DFT results

We ran r²SCAN on the vanadium gold nitride VAu2N (C2/m) and found that its largest local moment is 1.16 Bohr magnetons, its J_s is 0.00 T, its Fermi-level spin polarization magnitude is 0.00 % and its energy of the lowest non-ferromagnetic order relative to the ferromagnetic state is -138 meV per magnetic atom.
When the chromium sulfide CrS2 (P-3m1) is calculated with r²SCAN+rVV10, the magnetization M is 0.71 μB per atom.
We ran r²SCAN+rVV10 on Ru3S5F2 (Pc) and found that its largest local moment is 1.06 Bohr magnetons, its J_s is 0.00 T and its energy of the lowest non-ferromagnetic order relative to the ferromagnetic state is -12 meV per magnetic atom.
We ran r²SCAN+U on the copper vanadium oxide Cu11V6O26 (P-1) and found that its elastic shear modulus is 43 GPa and its Young's modulus is 110 GPa.
We ran r²SCAN on NbSiTe (P4/nmm) and found that its formation energy is -0.55 eV atom⁻¹.
When the silver aluminum sulfide Ag5AlS4 (P2_1) is calculated with r²SCAN+rVV10, the calculated minimum vertical gap between the valence and conduction bands is 0.53 eV.
We ran r²SCAN+rVV10 on BaWC2 (Cm) (remark: the magnetic order is undecided) and found that its largest local moment is 0.12 Bohr magnetons, its J_s is 0.01 T and its Fermi-level spin polarization magnitude is 13 %.
We ran HSE on TeO3 (R-3c) and found that its calculated minimum vertical gap between the valence and conduction bands is 2.95 eV.